{"formula": "(1 1 0)-oriented IrCs3H6 surface", "sg": "#225", "case": "6.3 Å film", "xc": "DFT (LDA)", "electron affinity [eV]": 1.49}
{"formula": "In3Ga2P4Sb", "sg": "R3m", "case": "(11-20) surface, 4.1 Å film", "xc": "DFT-r2SCAN", "electron affinity [eV]": 3.67}
{"formula": "RhTeCl", "case": "neutral missing Rh atom (VRh) in a sheet, 36-atom cell", "xc": "DFT-r2SCAN", "remark": "doubtful", "electron affinity [eV]": 5.10}
{"formula": "(0 1 0)-oriented Bi2PdCs2 surface", "sg": "#63", "case": "22.7 Å film", "xc": "DFT-r2SCAN", "electron affinity [eV]": 1.68}
{"formula": "(0001)-oriented RhSr3N3 surface", "sg": "#176", "case": "13.1 Å film", "xc": "HISS", "remark": "doubtful", "electron affinity [eV]": 2.79}
{"formula": "(1 1 0)-oriented AlGaNAs surface", "sg": "#31", "case": "12.6 Å film", "xc": "DFT (LDA)", "electron affinity [eV]": 5.18}
{"formula": "Li2UTe3", "sg": "C2/m", "case": "(010) surface, 6.4 Å film", "xc": "DFT-HSE06", "electron affinity [eV]": 4.11}
{"formula": "(0 0 1)-oriented CrLa2O6 surface", "sg": "#15", "case": "4.0 Å film", "xc": "HISS+SOC", "electron affinity [eV]": 2.28}
{"formula": "PtSe2", "sg": "R-3m", "case": "sheet, 3 layers", "xc": "rVV10", "electron affinity [eV]": 4.88}
{"formula": "monoclinic NaSbS2", "sg": "C2/c", "case": "(001) surface, 14.2 Å film", "xc": "r²SCAN+rVV10+SOC", "electron affinity [eV]": 3.87}
{"formula": "(10-10)-oriented Cd2MgS3 surface", "sg": "#164", "case": "13.1 Å film", "xc": "mTASK", "electron affinity [eV]": 4.30}
{"formula": "BaSeS", "sg": "Cmcm", "case": "sheet, 3 layers", "xc": "optB86b-vdW", "electron affinity [eV]": 3.54}